Computed values

At the HSE12s level, a thin (100)-oriented layer of Rh4NiZn (~13 Å thick, indexed on the ordered crystal's axes, outermost Ni replaced by Co) shows a density of states within about 0.2 eV of the Fermi energy of 0.461 states/eV per atom, a spin polarization near EF of -45.92 % and a maximum atom-resolved spin moment of 2.616 μB.
According to r2SCAN+SOC, the (010) surface plane of Ti5Sb [No. 65] (19.5 Å thick layer) has a γ_surf of 2.25 J/m2.
According to SevenNet-l3i5 (machine-learned potential), ordered Hf0.5Ti1.5Pd [No. 99] has a K0 of 144 GPa.
At the optPBE-vdW level, the (11-20) surface of Ga3B2NP4 [R3m] (3.4 Å film) shows a computed lowest direct band-gap energy E_dir of 1.895 eV.
According to DFT-PBEsol, NiAg8 [No. 139] has a C33 of 152.8 GPa, a C44 of 61.54 GPa, a Poisson's ratio (Hill) of 0.362, a longitudinal wave speed cL in a polycrystal of 4.091 km s⁻¹, an isotropic aggregate VS of 1.904 km s⁻¹ and an elastic-constant Debye temperature TD of 253.7 K.
At the DFT-PBEsol level, Ag5Sn [No. 65] shows an E_form of -0.02 eV atom⁻¹.
According to DFT-HSE06, the (110) surface plane of Fr2PdH6 [No. 225] (6.4 Å thick layer) has a computed band gap of 4.44 eV.
According to rVV10, Al substituting for Ga (site 3 of 3) in InGa3Te4 [P63mc] (1 in 18) (remark: doubtful: the average over energy may be far from the value at the Fermi level itself, and can even change the other way) has a density of states within about 0.4 eV of the Fermi energy of 0.052 states/eV per atom.
At the r2SCAN+SOC level, the (110) surface plane of Ba5Ag [No. 123] (8.8 Å thick layer) (remark: doubtful: it includes the strain energy of another functional's geometry) shows a γ_surf of 0.34 J/m2.
According to DFT-PBEsol, Cu12GaGe3 [No. 42] has an E_form of -0.06 eV atom⁻¹.
According to DFT-PBEsol, a neutral Ni vacancy in CaSc4NiO8 [R3m] (56-atom cell) has a total spin moment per cell of 4 μB and a maximum atom-resolved spin moment of 1.519 μB.
According to DFT-HSE06, the (010) surface of Cd4HgS4Te [Imm2] (8.5 Å film) has a mean nearest-neighbour distance of 2.525 Å, a distance between the top and bottom atomic planes of the slab of 7.609 Å and a shortest interatomic distance of 2.479 Å.
At the DFT-PBEsol level, the (010) surface plane of ordered In0.4Ga0.6P0.4Sb0.6 [No. 8] (8.5 Å thick layer) shows an IP of 4.88 eV.
At the rVV10 level, Ta2CSe2 [No. 12] shows a density of states within about 0.4 eV of the Fermi energy of 0.239 states/eV per atom.
According to MACE-MPA-0 (machine-learned potential), CaEuGeAs2 [No. 8] has an E_form of -0.84 eV atom⁻¹.
At the DFT-HSE06 level, the (11-20) surface plane of Cs2Rb2HgBi2 [No. 166] (12.7 Å thick layer) shows a γ_surf of 0.18 J/m2.
According to PET-OMat-S (machine-learned potential), ordered Cs0.5K0.5C [No. 62] has an E_form of 0.20 eV atom⁻¹.
At the HSE06+D3(BJ) level, BaPb2I6 [No. 166] shows a computed largest Eg near the Fermi energy of 2.961 eV and a computed gap between the highest occupied and lowest unoccupied levels of 2.961 eV.
According to MACE-MPA-0 (machine-learned potential), Ba2Ag [No. 139] has a C44 of 8.54 GPa, a Poisson's ratio (Hill) of 0.246, a longitudinal wave speed cL in a polycrystal of 2.420 km s⁻¹, an isotropic aggregate VS of 1.404 km s⁻¹ and an elastic-constant Debye temperature TD of 130.3 K.
According to DFT-r2SCAN, substitutional Hg on the Al site (Hg_Al) in MnAl [No. 221] (substitution level 1/16) has a density of states within about 0.4 eV of the Fermi energy of 0.571 states/eV per atom, a spin polarization near EF of -20.96 %, a total spin moment per cell of 46.56 μB and a maximum atom-resolved spin moment of 3.083 μB.
According to PBEsol+D3(BJ), Cd2Zn5S5Se2 [No. 160] (remark: doubtful: it includes the strain energy of another functional's geometry) has an E_form of -0.71 eV atom⁻¹.
According to DFT-HSE06, the (100) surface plane of Ru4NiSi5 [No. 12] (5.9 Å thick layer) (remark: doubtful: it includes the strain energy of another functional's geometry) has a γ_surf of 1.82 J/m2.
At the DFT-r2SCAN level, substitutional Mg on the Zn site (Mg_Zn) (site 2 of 2) in CdHg3Zn2S6 [No. 156] (substitution level 1/6) shows a computed largest Eg near the Fermi energy of 0.644 eV and a computed gap between the highest occupied and lowest unoccupied levels of 0.644 eV.
At the DFT-PBEsol level, CsHgFCl2 [No. 11] shows a GH of 5.81 GPa, a VRH-averaged elastic modulus E of 15.36 GPa, a Poisson's ratio (Hill) of 0.323, a longitudinal wave speed cL in a polycrystal of 2.088 km s⁻¹ and an isotropic aggregate VS of 1.068 km s⁻¹.